Simulation summary

* a Si dangling bond (backed by three O) near the interface of SiO2 on Si0.75Ge0.25(110) strained to Si, 4.3 Å into the amorphous SiO2 from interface 2, total charge 0, reaction: Si-H + NH3 → Si-NH2 + H2: HSE06 hybrid DFT (remark: one path at one site in one model; an end point may not be fully relaxed; may include a change elsewhere in the stack; more than one step, with one saddle converged; not checked against measurements) energy of the activated complex (ref. charge-neutral passivated site alone and free NH₃) 1.81 eV